{"formula": "the gas-phase dissociative ionization e⁻ + ReBr4 → ReBr3 + Br⁺ + 2 e⁻", "xc": "ωB97M-V//ωB97X-D3(BJ)", "remark": "not checked against measurements", "thermochemical threshold at 0 K [eV]": 14.25}
{"formula": "gas-phase dissociative electron attachment e⁻ + SiI(OMe) → Si(OMe)⁻ + I", "xc": "ωB97M-V//ωB97X-D3(BJ)", "remark": "not checked against measurements", "thermochemical threshold at 0 K [eV]": 2.79}
{"formula": "gas-phase dissociative ionization e⁻ + Zn(OH)(acac) → Zn(OH) + acac⁺ (rearranged) + 2 e⁻", "case": "acac: acetylacetonato", "xc": "B2GP-PLYP-D3(BJ)//ωB97X-D3(BJ)", "remark": "not checked against measurements", "thermochemical threshold at 0 K [eV]": 12.52}
{"formula": "gas-phase dissociative ionization e⁻ + SiMe2(NEtMe) → SiMe2 + NEtMe⁺ (rearranged) + 2 e⁻", "xc": "PBE0-D3(BJ)//ωB97X-D3(BJ)", "remark": "not checked against measurements", "thermochemical threshold at 0 K [eV]": 8.22}
{"formula": "H⁻ + SnH(NH2)2⁺ ion-pair channel of gas-phase SnH2(NH2)2 under electron impact", "xc": "B2GP-PLYP-D3(BJ)//ωB97X-D3(BJ)", "remark": "not checked against measurements", "thermochemical threshold at 0 K [eV]": 9.05}
{"formula": "the gas-phase dissociative electron attachment e⁻ + ZrBr → Zr⁻ + Br", "xc": "CCSD(T)//ωB97X-D3(BJ)", "remark": "not checked against measurements; includes a large, rough spin-orbit shift; a ground state's spin is unsure; an atom's spin-orbit lowering may be too small", "thermochemical threshold at 0 K [eV]": 3.51}
{"formula": "electron-attachment-induced fragmentation of vapor-phase CF3SH into CF3S⁻ and neutral H", "case": "parent molecule: trifluoromethanethiol", "xc": "ωB97M-V//ωB97X-D3(BJ)", "remark": "not checked against measurements", "thermochemical threshold at 0 K [eV]": 0.53}
{"formula": "gas-phase ion-pair process e⁻ + Rh(NH2)(OAc)2 → Rh(NH2)(OAc)⁺ + OAc⁻ + e⁻", "xc": "B2GP-PLYP-D3(BJ)//ωB97X-D3(BJ)", "remark": "not checked against measurements", "thermochemical threshold at 0 K [eV]": 8.18}
{"formula": "appearance of O⁺ from gaseous TiOF under electron impact (co-products: TiF + 2 e⁻)", "xc": "B2GP-PLYP-D3(BJ)//ωB97X-D3(BJ)", "remark": "not checked against measurements", "thermochemical threshold at 0 K [eV]": 20.59}
{"formula": "loss of Br⁻ from NbBr2 on gas-phase electron attachment to leave neutral NbBr", "xc": "B2GP-PLYP-D3(BJ)//ωB97X-D3(BJ)", "remark": "not checked against measurements", "thermochemical threshold at 0 K [eV]": 1.22}
{"formula": "gas-phase ion-pair formation e⁻ + SnMeCl3 → SnMeCl2⁺ + Cl⁻ + e⁻", "xc": "B2GP-PLYP-D3(BJ)//ωB97X-D3(BJ)", "remark": "not checked against measurements", "thermochemical threshold at 0 K [eV]": 8.00}
{"formula": "gas-phase dissociative ionization e⁻ + ZnMe(CH2Ph) → ZnMe + CH2Ph⁺ + 2 e⁻", "xc": "PBE0-D3(BJ)//ωB97X-D3(BJ)", "remark": "not checked against measurements", "thermochemical threshold at 0 K [eV]": 9.77}
{"formula": "gas-phase ion-pair formation e⁻ + isoprene → CH2CHC(CH2)2⁺ (rearranged) + H⁻ + e⁻", "case": "parent molecule: 2-methyl-1,3-butadiene", "xc": "PBE0-D3(BJ)//ωB97X-D3(BJ)", "remark": "not checked against measurements", "thermochemical threshold at 0 K [eV]": 10.93}
{"formula": "gas-phase dissociative ionization e⁻ + TeH(NHMe) → Te(NHMe)⁺ + H + 2 e⁻", "xc": "r2SCAN-D4//ωB97X-D3(BJ)", "remark": "not checked against measurements; a ground state's spin is unsure", "thermochemical threshold at 0 K [eV]": 10.19}
{"formula": "the gas-phase dissociative electron attachment e⁻ + Si(OMe)3(OAc) → Si(OMe)3 + OAc⁻", "xc": "B2GP-PLYP-D3(BJ)//ωB97X-D3(BJ)", "remark": "not checked against measurements", "thermochemical threshold at 0 K [eV]": 2.22}
{"formula": "gas-phase ion-pair formation e⁻ + BMe(NEt2) → BMe⁺ + NEt2⁻ + e⁻", "xc": "PBE0-D3(BJ)//ωB97X-D3(BJ)", "remark": "not checked against measurements", "thermochemical threshold at 0 K [eV]": 12.24}
{"formula": "gas-phase dissociative ionization e⁻ + YH(OEt)2 → Y(OEt)2⁺ + H + 2 e⁻", "xc": "B2GP-PLYP-D3(BJ)//ωB97X-D3(BJ)", "remark": "not checked against measurements", "thermochemical threshold at 0 K [eV]": 8.18}
{"formula": "gas-phase Pb(OH)⁺ production via e⁻ + Pb(OH)2 → Pb(OH)⁺ + OH + 2e⁻", "xc": "PBE0-D3(BJ)//ωB97X-D3(BJ)", "remark": "not checked against measurements", "thermochemical threshold at 0 K [eV]": 10.31}
{"formula": "loss of Br⁻ from WBr4 on gas-phase electron attachment to leave neutral WBr3", "xc": "CCSD(T)//ωB97X-D3(BJ)", "remark": "not checked against measurements", "thermochemical threshold at 0 K [eV]": -0.07}
{"formula": "Cl⁻ + SO2⁺ ion-pair channel of gas-phase SO2Cl under electron impact", "xc": "PBE0-D3(BJ)//ωB97X-D3(BJ)", "remark": "not checked against measurements", "thermochemical threshold at 0 K [eV]": 9.45}
{"formula": "gas-phase ion-pair formation e⁻ + SnEt3Cl → SnEt3⁺ + Cl⁻ + e⁻", "xc": "r2SCAN-D4//ωB97X-D3(BJ)", "remark": "not checked against measurements", "thermochemical threshold at 0 K [eV]": 6.84}
{"formula": "dissociative electron ionisation of an isolated Zr(O)H2 molecule into ZrH2⁺, atomic oxygen and 2 outgoing electrons", "xc": "ωB97M-V//ωB97X-D3(BJ)", "remark": "not checked against measurements", "thermochemical threshold at 0 K [eV]": 14.72}
{"formula": "gas-phase ion-pair formation e⁻ + Zr(vinyl)Cl3 → Zr(vinyl)Cl2⁺ + Cl⁻ + e⁻", "xc": "r2SCAN-D4//ωB97X-D3(BJ)", "remark": "not checked against measurements", "thermochemical threshold at 0 K [eV]": 8.35}
{"formula": "O⁻ + Ir(OH)⁺ ion-pair channel of gas-phase IrO(OH) under electron impact", "xc": "r2SCAN-D4//ωB97X-D3(BJ)", "remark": "not checked against measurements", "thermochemical threshold at 0 K [eV]": 13.33}
{"formula": "the gas-phase dissociative electron attachment e⁻ + ZnH(SiH3) → ZnH + SiH3⁻", "xc": "PBE0-D3(BJ)//ωB97X-D3(BJ)", "remark": "not checked against measurements", "thermochemical threshold at 0 K [eV]": 1.53}
{"formula": "dissociative electron ionisation of an isolated CoCl(CO)3 molecule into Co(CO)3⁺, atomic chlorine and 2 outgoing electrons", "xc": "PBE0-D3(BJ)//ωB97X-D3(BJ)", "remark": "not checked against measurements; a ground state's spin is unsure", "thermochemical threshold at 0 K [eV]": 10.68}
{"formula": "the gas-phase ion-pair formation e⁻ + SnH2F → SnH2⁺ (as loosely held pieces) + F⁻ + e⁻", "xc": "PBE0-D3(BJ)//ωB97X-D3(BJ)", "remark": "not checked against measurements", "thermochemical threshold at 0 K [eV]": 8.37}
{"formula": "Br⁻ + PtO⁺ ion-pair channel of gas-phase PtOBr under electron impact", "xc": "PBE0-D3(BJ)//ωB97X-D3(BJ)", "remark": "not checked against measurements; a ground state's spin is unsure", "thermochemical threshold at 0 K [eV]": 9.42}
{"formula": "gas-phase dissociative ionization e⁻ + GaH2(NEtMe) → GaH2⁺ + NEtMe + 2 e⁻", "xc": "B2GP-PLYP-D3(BJ)//ωB97X-D3(BJ)", "remark": "not checked against measurements", "thermochemical threshold at 0 K [eV]": 10.44}
{"formula": "the gas-phase dissociative electron attachment e⁻ + WO2(OMe)2 → WO(OMe)2⁻ + O", "xc": "PBE0-D3(BJ)//ωB97X-D3(BJ)", "remark": "not checked against measurements", "thermochemical threshold at 0 K [eV]": 6.42}
{"formula": "the gas-phase ion-pair formation e⁻ + LaCl2(NMe2) → LaCl(NMe2)⁺ + Cl⁻ + e⁻", "xc": "ωB97M-V//ωB97X-D3(BJ)", "remark": "not checked against measurements", "thermochemical threshold at 0 K [eV]": 6.93}
{"formula": "the gas-phase dissociative ionization e⁻ + TiCl3(OMe) → TiCl3 + OCH3⁺ (rearranged) + 2 e⁻", "xc": "ωB97M-V//ωB97X-D3(BJ)", "remark": "not checked against measurements; unsure, as CCSD(T) disagrees", "thermochemical threshold at 0 K [eV]": 10.99}